First-principles data

tetragonal Mn<sub>2</sub>Rh<sub>2</sub>Sb [P4/nmm, #129]
functional: DFT (PBEsol)
net moment: 0.00 μB per atom

trigonal Ir<sub>3</sub>Si<sub>2</sub> [P-3m1, #164]
functional: r2SCAN meta-GGA
net moment: 0.00 μB per atom

monoclinic Co<sub>5</sub>Ni<sub>2</sub>Pt<sub>5</sub> [P2<sub>1</sub>/m, #11]
functional: r2SCAN meta-GGA
net moment: 1.17 μB per atom

trigonal MgGa<sub>2</sub>Hf<sub>2</sub>Se<sub>8</sub> [P-3m1, #164]
functional: r²SCAN+rVV10
net moment: 0.00 μB per atom

monoclinic GeSi<sub>3</sub>O<sub>8</sub> [Cc, #9]
functional: r2SCAN meta-GGA
net moment: 0.00 μB per atom

Ru2VGa [Fm-3m]
functional: r²SCAN+rVV10
net moment: 0.00 μB per atom

monoclinic SbO(PO<sub>4</sub>) [C2/c, #15]
functional: r2SCAN meta-GGA
net moment: 0.00 μB per atom

tetragonal Nb<sub>4</sub>Pt<sub>5</sub>Sn<sub>5</sub> [I-4, #82]
functional: r2SCAN meta-GGA
net moment: 0.00 μB per atom

tetragonal YBiO<sub>4</sub> [I4<sub>1</sub>/a, #88]
functional: r2SCAN meta-GGA
net moment: 0.00 μB per atom

LaNb8O14 [Pbam]
functional: r2SCAN meta-GGA
net moment: 0.00 μB per atom

orthorhombic Li<sub>5</sub>CoN<sub>3</sub> [C222<sub>1</sub>, #20]
functional: r2SCAN meta-GGA
net moment: 0.00 μB per atom

tetragonal CuInTe<sub>2</sub> (copper indium ditelluride) [I-42d, #122]
functional: HSE06 hybrid DFT
net moment: 0.00 μB per atom

monoclinic Na<sub>2</sub>GaAlO<sub>4</sub> [Pc, #7]
functional: r²SCAN+rVV10
net moment: 0.00 μB per atom

L12 Pd<sub>3</sub>Au
functional: r2SCAN meta-GGA
remark: the magnetic order is undecided
net moment: 0.19 μB per atom

monoclinic InAlP<sub>2</sub> [Cm, #8]
functional: r2SCAN meta-GGA
net moment: 0.00 μB per atom

AsS3 [P1]
functional: r²SCAN+rVV10
net moment: 0.00 μB per atom

triclinic Ca<sub>3</sub>GeSi<sub>2</sub>O<sub>9</sub> [P-1, #2]
functional: r2SCAN meta-GGA
net moment: 0.00 μB per atom

NaLi2Sc5Co4 [P4/mmm]
functional: r2SCAN meta-GGA
remark: the magnetic order is undecided
net moment: 0.11 μB per atom

rhombohedral LiNiAlI<sub>6</sub> [R3, #146]
functional: r2SCAN meta-GGA
remark: the magnetic order is undecided
net moment: 0.22 μB per atom

rhombohedral RbHf<sub>4</sub>N<sub>5</sub> [R-3m, #166]
functional: r2SCAN meta-GGA
net moment: 0.00 μB per atom

tetragonal Mg<sub>4</sub>ZnO<sub>5</sub> [I4/mmm, #139]
functional: HSE06 hybrid DFT
net moment: 0.00 μB per atom

KIr4Al3Ge [P4/nmm]
functional: r²SCAN+rVV10
net moment: 0.00 μB per atom

orthorhombic MgZn<sub>3</sub>As<sub>3</sub> [Imm2, #44]
functional: r2SCAN meta-GGA
net moment: 0.00 μB per atom

hexagonal Ir<sub>3</sub>PtSb<sub>4</sub> [P6<sub>3</sub>/mmc, #194]
functional: r2SCAN meta-GGA
net moment: 0.00 μB per atom